{"compound": "D024 TiPd3", "space_group": "P6_3/mmc", "system": "dilute Mo impurity", "method": "r2SCAN", "remark": "it replaces Ti", "enthalpy of dissolution per solute atom at saturation [eV]": 0.76, "solute misfit volume [Å³ per solute atom]": 1.3, "magnetic moment of the solute atom [Bohr magnetons]": 1.2}
{"compound": "NbCrGe", "space_group": "P-62m", "system": "dilute As impurity", "method": "r2SCAN", "remark": "it replaces Ge", "enthalpy of dissolution per solute atom at saturation [eV]": 0.29, "solute misfit volume [Å³ per solute atom]": 0.4}
{"compound": "NiPtSi2", "space_group": "P2_1/m", "system": "dilute Sb impurity", "method": "r2SCAN", "remark": "it replaces Si", "enthalpy of dissolution per solute atom at saturation [eV]": 1.29, "solute misfit volume [Å³ per solute atom]": 10.0}
{"compound": "TaW7", "space_group": "Im-3m", "system": "dilute Ga impurity", "method": "r2SCAN", "remark": "it replaces W", "enthalpy of dissolution per solute atom at saturation [eV]": 1.13, "solute misfit volume [Å³ per solute atom]": -1.1}
{"compound": "Ti3O", "space_group": "P-31c", "system": "dilute Al impurity", "method": "r2SCAN", "remark": "it replaces Ti", "enthalpy of dissolution per solute atom at saturation [eV]": 1.39, "solute misfit volume [Å³ per solute atom]": -0.8}
{"compound": "chalcopyrite CuInSe2", "system": "dilute W impurity", "method": "r2SCAN", "remark": "it replaces In", "enthalpy of dissolution per solute atom at saturation [eV]": 2.89, "solute misfit volume [Å³ per solute atom]": -7.2, "magnetic moment of the solute atom [Bohr magnetons]": 0.7}
{"compound": "Ni2HfSb", "space_group": "P63/mmc", "system": "dilute Nb solute", "method": "r2SCAN", "remark": "it replaces Hf", "enthalpy of dissolution per solute atom at saturation [eV]": 0.16, "solute misfit volume [Å³ per solute atom]": -2.7}
{"compound": "beta-MoB2", "space_group": "R-3m", "system": "dilute Zn solute", "method": "r2SCAN", "remark": "it replaces Mo", "enthalpy of dissolution per solute atom at saturation [eV]": 1.37, "solute misfit volume [Å³ per solute atom]": 0.6}